Simulation summary

r²SCAN+rVV10 run on Tl2S in R3 finished: VB1–VB2 splitting = 0.12 eV
r²SCAN+U run on Ba4LuMn3O12 in R-3m finished: plasma energy = 0.72 eV, Fermi velocity vF (rms) = 0.71 ×10⁵ m/s, λ × ρ0 = 73.8 ×10⁻¹⁶ Ω m², lowest Drude plasma frequency = 0.40 eV, ωp,max = 0.83 eV, resistivity–mean free path product along the best axis = 55.9 ×10⁻¹⁶ Ω m²
DFT (r2SCAN) run on TaCoRuGa in F-43m finished: density of states at the Fermi level = 0.32 per eV per atom
r²SCAN+rVV10 run on EuCl3 in P21/m finished: net magnetization = 1.5 μB/atom
r²SCAN+rVV10 run on AuSnS₂ in R3̄m, #166 finished: λ at the reflectance dip = 470 nm, R_min at the reflectivity dip = 23 %
DFT (r2SCAN) run on Ta₁₄NbMo in Cmmm, #65 finished: mean Bader charge on tantalum atoms = 0.04 e, mean Bader charge on niobium atoms = 0.14 e, mean Bader charge on molybdenum atoms = -0.68 e
r²SCAN+rVV10 run on KSbSeS in C2, #5 finished: n(K 3p) per atom summed over filled states = 6.0, band center ε_3p − E_VBM of occupied K states = -13.23 eV, n(Sb 5s) per atom summed over filled states = 1.8, band center ε_5s − E_VBM of occupied Sb states = -8.37 eV, n(Sb 5p) per atom summed over filled states = 2.5, n(Se 4p) per atom summed over filled states = 4.7
DFT (r2SCAN) run on Sc₂TiIr₃ in Cmmm, #65 finished: 3d-projected local density of states at the Fermi level per eV per scandium atom = 0.30, 3d-projected local density of states at the Fermi level per eV per titanium atom = 0.65, 5d-projected local density of states at the Fermi level per eV per iridium atom = 0.54
r²SCAN+U shifted to the HSE06 gap run on Li₄MnVW₂O₁₂ in P1, #1 finished: n at 589 nm along the indicatrix axis 19° from the crystallographic c axis = 2.27, principal refractive index at 589 nm (34° from b) = 2.37, refractive index at 589 nm for light polarized at 31° to a = 2.40
DFT (r2SCAN) run on BaSO4 in I41/amd finished: DOS effective mass md* of the conduction band = 1.9 m₀, conduction band effective density of states Nc at 300 K = 6.4e+19 cm⁻³, energy separation to the next conduction band = 0.00 eV, valence-band hole effective mass = 2.7 m₀, valence-band density-of-states effective mass = 3.6 m₀, Nv at 300 K = 1.7e+20 cm⁻³
r²SCAN+U run on Rb₂NiPdCl₆ in Fm3̄m, #225 finished: net magnetization = 0.0 μB/atom
DFT (r2SCAN) run on ZrPdAu₄ in C2/m, #12 finished: ε″ (interband, 3 eV) = 19, ε″ (interband, 5 eV) = 9.4
r²SCAN+rVV10 run on cubic antiperovskite K₃OBr finished: VB1–VB2 splitting = 0.00 eV
DFT (r2SCAN) run on Ba₂Fe₂OS₂F₂ in I4/mmm, #139 finished: modulus of the sulfur nuclear quadrupole coupling e²Qq/h = 4.57 MHz, highest pure quadrupole resonance frequency of sulfur = 2.29 MHz, EFG Vzz (F) = 1.46 ×10²¹ V/m², EFG asymmetry (F) = 0.00
DFT (r2SCAN) run on V₄Cr₃Ir in P4/mmm, #123 finished: worst-axis ρ0λ = 18.0 ×10⁻¹⁶ Ω m², spin polarization of the current = -30 %
DFT (r2SCAN) run on Ti₂NbAlC in P4/mmm, #123 finished: unscreened free-carrier plasma energy ħω_p = 2.18 eV, lowest bare plasma energy over all polarisations = 2.11 eV, lowest-energy plasmon = 17.60 eV, solar absorptance αs (opaque) = 48 %, daylight transmission at 10 nm thickness = 21 %, spectral width of the indefinite-permittivity range = 0.00 eV